Computed values

formula, space group, system, functional, remark, result
trigonal Ti6O2N, P-31m, "(0001)-oriented surface, top layer a half layer of O, then 3 Ti", r2SCAN, -, isotropic surface stress f (tensile positive) 0.0 N/m
monoclinic CdMg5S6, C2/m, "hydrogen interstitial (H_{i}), Δμ at the growth limit of lowest defect ΔHf", r2SCAN with HSE06 band edges, further charges may be stable, midgap formation energy 1.89 eV
orthorhombic GaBa2SbS5, Pnma, "(0 1 1)-oriented surface, top layer BaS, then SbS2, from the bulk band edges", HSE06, -, ionization potential (IP) 5.14 eV
monoclinic YOF, P21/c, "(1 1 -1)-oriented surface, top layer F, then O", r2SCAN, -, position of filled surface states above the valence band edge 0.18 eV; surface LUMO depth below the bulk conduction band minimum 0.35 eV; isotropic surface stress f (tensile positive) 1.8 N/m
monoclinic RhZnF5, C2/c, "(1 1 -1)-oriented surface, top layer a half layer of Rh, then F, from the bulk band edges", HSE06, -, ionization potential (IP) 8.44 eV
β-Ga2O3, C2/m, C on O's site next to Cl on O's site, PBE0, C_O–Cl_O(+5) may not be converged; the host may rearrange around C_O–Cl_O(+5), binding energy (energy cost of separating the pair) for C_{O}^4+ + Cl_{O}^+ -> (C_{O}-Cl_{O})^5+ -1.06 eV
rhombohedral AlGaAg2Y4, R-3m, "(11-20)-oriented surface, top layer AlGaAg2Y4, then AlGaAg2Y4", r2SCAN, -, work function φ 3.56 eV
zinc blende SiGe, -, "pair made of an oxygen interstitial and the germanium vacancy (O_{i}–V_{Ge}), alloy with ordered site occupancy", HSE06, the host may rearrange around v_Ge–O_i(-1); v_Ge–O_i can rearrange into a lower defect, total magnetisation (charge state -1) 1 μ_B
LiMg2RuH7, P63/mmc, "Tb on Li's site, in equilibrium with the phases into which the crystal would decompose", r2SCAN with HSE06 band edges, further charges may be stable, midgap formation energy -0.71 eV
In2Ca3Si3O12 garnet, -, "indium-on-calcium antisite defect (In_{Ca}), Δμ at the growth limit of lowest defect ΔHf", r2SCAN with HSE06 band edges, -, midgap formation energy 0.03 eV
Al2MgO4 spinel, -, "substitutional scandium on the magnesium site (Sc_{Mg}), Δμ at the growth limit of lowest defect ΔHf", r2SCAN with HSE06 band edges, further charges may be stable, midgap formation energy -0.46 eV
α-Al2O3, -, pair made of substitutional yttrium on the aluminum site and substitutional chlorine on the oxygen site (Y_{Al}–Cl_{O}), PBE0, the host may rearrange around Cl_O–Y_Al(-1), (-/+) defect level above the top of the valence band 8.28 eV
MgHgO2, R-3m, "interstitial Mg, in equilibrium with the phases into which the crystal would decompose", r2SCAN with HSE06 band edges, -, formation energy in the +2 charge state with the Fermi level at the valence band maximum 0.94 eV
triclinic W2Ag2O7, P-1, "(1 0 0)-oriented surface, top layer O, then O and O", r2SCAN, -, "O surface-atom displacement along the outward normal, referenced to the slab center -0.09 angstrom"
Mg6In5Sn, Immm, "(123) surface, ending in Mg6In5Sn over Mg6In5Sn", r2SCAN, -, work function φ 3.83 eV
chalcopyrite GaAgSe2, -, silver self-interstitial (Ag_{i}), HSE06, -, (0/+) defect level above the top of the valence band 1.39 eV; donor ionization energy (0/+) 0.01 eV
monoclinic HgCu2SiTe3Se, Cm, "substitutional magnesium on the copper site (Mg_{Cu}), Δμ at the growth limit of lowest defect ΔHf", r2SCAN+rVV10 with HSE06 band edges, -, formation energy in the +1 charge state with the Fermi level at the valence band maximum 0.64 eV; formation energy in the 0 charge state with the Fermi level at the valence band maximum 1.33 eV
infinite-layer CuCaO2, -, "(0 0 1)-oriented surface, top layer a half layer of Ca, then CuO2", r2SCAN, "The ionisation energy lies outside the usual range, so it may be wrong", isotropic surface stress f (tensile positive) -1.0 N/m
scheelite ZrGeO4, -, "(1 0 1)-oriented surface, top layer O, then Ge, O and O", r2SCAN, -, position of filled surface states above the valence band edge 0.78 eV; isotropic surface stress f (tensile positive) -1.0 N/m
BaGeOF4, Pbcm, Ba vacancy, r2SCAN with HSE06 band edges, -, photoluminescence linewidth at 300 K for recombination of a conduction-band electron with the defect in charge state -1 0.79 eV
Lu2Cu(SO4)2(TeO3)2, P-1, "(01-1) surface, ending in O over O, half a plane of S, O, O and Lu", r2SCAN, -, "O surface-atom displacement along the outward normal, referenced to the slab center 0.01 angstrom"
AgMgGaSe3, Cm, "Se vacancy, site 2a at 0.5 0 0.72, in the growth that favours it most", r2SCAN+rVV10 with HSE06 band edges, -, formation energy in the +2 charge state with the Fermi level at the valence band maximum 1.69 eV; formation energy in the 0 charge state with the Fermi level at the valence band maximum 1.60 eV; formation energy in the -1 charge state with the Fermi level at the valence band maximum 3.06 eV; formation energy in the -2 charge state with the Fermi level at the valence band maximum 4.87 eV
AgIr(SO4)2, C2/m, "Ir vacancy, in the growth that favours it most", r2SCAN with HSE06 band edges, further charges may be stable, midgap formation energy 0.04 eV
CaNiH3BP2O10, C2/c, "(11-1) surface, ending in O over H (out of HO) and BO2, from the bulk band edges", HSE06, -, ionization potential (IP) 7.92 eV